Calculated properties

Q: What does ωB97M-V without VV10//ωB97X-D3(BJ) give for gaseous GaMe3(NHMe2) (name: (dimethylamine)trimethylgallium)?
A: The molecular dipole moment is 4.30 D.

Task: estimate the ωB97M-V without VV10//ωB97X-D3(BJ) result for gaseous Ir(NH2)3 (name: triamidoiridium).
Answer: molecular dipole moment 0.00 D

Q: What does ωB97M-V without VV10//ωB97X-D3(BJ) give for gaseous Fe(OH)2 (name: dihydroxoiron)?
A: The molecular dipole moment is 1.44 D.

Task: estimate the scalar-relativistic r2SCAN result for an isolated Cl⁰–Zn⁰ atom pair (sign convention: + for a positive Zn end, state: lowest found).
Answer: electric dipole moment μ(r = 1.1 Å) -0.39 D, electric dipole moment μ(r = 1.2 Å) -0.34 D, electric dipole moment μ(r = 1.3 Å) -0.25 D, electric dipole moment μ(r = 1.4 Å) -0.11 D, electric dipole moment μ(r = 1.5 Å) 0.09 D and electric dipole moment μ(r = 1.6 Å) 0.35 D

Q: What does scalar-relativistic r2SCAN give for an isolated Al⁰–Hf⁰ atom pair (sign convention: + for a positive Hf end, state: lowest found)?
A: The electric dipole moment μ(r = 2 Å) is 2.07 D, the electric dipole moment μ(r = 2.2 Å) is 1.41 D and the electric dipole moment μ(r = 2.4 Å) is 1.60 D.

Q: What does rev-vdW-DF2 give for gaseous Ga(C5H11N)Cl3 (C5H11N has SMILES C1CCNCC1) (from the crystal with space group P-1, 2 formula units per primitive cell)?
A: The molecular dipole moment is 7.70 D, the smallest harmonic vibrational wavenumber ν̃_min is 33 cm-1, the mean r(Ga–Cl) is 2.169 Å and the mean r(Ga–N) is 2.057 Å.

Task: estimate the ωB97M-V without VV10//ωB97X-D3(BJ) result for gaseous CFBr2I (name: dibromofluoroiodomethane).
Answer: molecular dipole moment 0.73 D

Task: estimate the ωB97M-V without VV10//ωB97X-D3(BJ) result for gaseous ZrF2(OH)2 (name: difluorodihydroxozirconium).
Answer: molecular dipole moment 3.34 D

Q: What does PBE0-D3(BJ) give for gaseous Al(N(CH3)2)2(iPr-amd) (iPr-amd: N,N'-diisopropylacetamidinate)?
A: The permanent dipole moment is 4.09 D, the E_HOMO is -5.22 eV, the computed ε_LUMO − ε_HOMO is 4.82 eV, the ZPVE is 1074.2 kJ mol⁻¹ and the S⦵ at 298 K is 669 J/(mol K).

Q: What does ωB97M-V without VV10//ωB97X-D3(BJ) give for gaseous BH3(PMe3) (name: trihydrido(trimethylphosphine)boron)?
A: The molecular dipole moment is 5.22 D.

Q: What does scalar-relativistic r2SCAN give for an isolated O⁰–Ti⁰ atom pair (sign convention: + for a positive Ti end, state: lowest found)?
A: The electric dipole moment μ(r = 0.4 Å) is -1.22 D, the electric dipole moment μ(r = 0.45 Å) is 0.31 D, the electric dipole moment μ(r = 0.5 Å) is -0.16 D, the electric dipole moment μ(r = 0.6 Å) is -1.29 D, the electric dipole moment μ(r = 0.7 Å) is -2.52 D and the electric dipole moment μ(r = 0.8 Å) is -3.33 D.

Task: estimate the scalar-relativistic r2SCAN result for an isolated Ge⁰–Y⁰ atom pair (sign convention: + for a positive Y end, state: lowest found).
Answer: electric dipole moment μ(r = 2.2 Å) 5.15 D

Task: estimate the scalar-relativistic r2SCAN result for an isolated As⁰–Lu⁰ atom pair (sign convention: + for a positive Lu end, state: lowest found).
Answer: electric dipole moment μ(r = 0.8 Å) 3.84 D, electric dipole moment μ(r = 0.9 Å) 3.61 D, electric dipole moment μ(r = 1 Å) 0.94 D, electric dipole moment μ(r = 1.1 Å) 1.28 D, electric dipole moment μ(r = 1.2 Å) 1.43 D and electric dipole moment μ(r = 1.3 Å) -0.14 D

Q: What does scalar-relativistic r2SCAN give for an isolated P⁰–As⁰ atom pair (sign convention: + for a positive As end, state: lowest found)?
A: The electric dipole moment μ(r = 0.2 Å) is -0.09 D, the electric dipole moment μ(r = 0.25 Å) is -0.47 D, the electric dipole moment μ(r = 0.3 Å) is -2.16 D, the electric dipole moment μ(r = 0.35 Å) is -1.11 D, the electric dipole moment μ(r = 0.4 Å) is -1.85 D and the electric dipole moment μ(r = 0.45 Å) is -2.13 D.

Q: What does scalar-relativistic r2SCAN give for an isolated He⁰–Tl⁰ atom pair (sign convention: + for a positive Tl end, state: lowest found)?
A: The electric dipole moment μ(r = 2.4 Å) is -0.34 D, the electric dipole moment μ(r = 2.6 Å) is -0.22 D and the electric dipole moment μ(r = 2.8 Å) is -0.14 D.

Q: What does PBE0-D3(BJ) give for gaseous Pt(C5Me5)Me3?
A: The μ is 3.04 D, the E_HOMO is -5.77 eV, the computed energy difference between the LUMO and the HOMO is 5.43 eV, the E_ZPE is 873.1 kJ mol⁻¹, the standard absolute molar entropy, 298 K is 613 J/(mol K) and the strongest infrared absorption peak, harmonic wavenumber is 3028 cm-1.

Q: What does ωB97M-V without VV10//ωB97X-D3(BJ) give for gaseous BH3(NHMe2) (name: (dimethylamine)trihydridoboron)?
A: The molecular dipole moment is 5.17 D.

Task: estimate the scalar-relativistic r2SCAN result for an isolated pair of neutral Ge and Nb atoms (lowest electronic state found, positive if the Nb end is positive).
Answer: electric dipole moment μ(r = 0.3 Å) -2.08 D, electric dipole moment μ(r = 0.35 Å) -2.61 D, electric dipole moment μ(r = 0.4 Å) 2.11 D, electric dipole moment μ(r = 0.45 Å) -0.45 D, electric dipole moment μ(r = 0.5 Å) 2.36 D and electric dipole moment μ(r = 0.6 Å) 3.28 D

Q: What does ωB97M-V without VV10//ωB97X-D3(BJ) give for gaseous TaF4(NH2) (name: amidotetrafluorotantalum)?
A: The molecular dipole moment is 2.47 D.

Task: estimate the PBE0-D3(BJ) result for gaseous CoCp(CO)(thf) (thf: tetrahydrofuran) (remark: a ground state's spin is unsure).
Answer: μ 5.33 D, E_HOMO -5.02 eV, computed energy difference between the LUMO and the HOMO 4.40 eV, E_ZPE 551.3 kJ mol⁻¹, standard absolute molar entropy, 298 K 510 J/(mol K) and strongest infrared absorption peak, harmonic wavenumber 2078 cm-1

Q: What does ωB97X-D3(BJ) give for gaseous Rh(CH2CHCHCH2)Cp?
A: The molecular dipole moment is 0.78 D.

Task: estimate the rev-vdW-DF2 result for gaseous AgC17H34O2P, the monomer of Ag2(thd)2(PEt3)2 (from the crystal with space group P-1, 2 formula units per primitive cell).
Answer: molecular dipole moment 5.46 D

Q: What does scalar-relativistic r2SCAN give for an isolated P⁰–In⁰ atom pair (sign convention: + for a positive In end, state: lowest found)?
A: The electric dipole moment μ(r = 0.6 Å) is 2.04 D, the electric dipole moment μ(r = 0.7 Å) is -2.01 D, the electric dipole moment μ(r = 0.8 Å) is -0.27 D, the electric dipole moment μ(r = 0.9 Å) is 0.27 D, the electric dipole moment μ(r = 1 Å) is 0.55 D and the electric dipole moment μ(r = 1.1 Å) is 0.78 D.

Q: What does scalar-relativistic r2SCAN give for an isolated N⁰–Hg⁰ atom pair (sign convention: + for a positive Hg end, state: lowest found)?
A: The electric dipole moment μ(r = 1.8 Å) is 0.51 D, the electric dipole moment μ(r = 2 Å) is 0.64 D, the electric dipole moment μ(r = 2.2 Å) is 0.65 D and the electric dipole moment μ(r = 2.4 Å) is 0.55 D.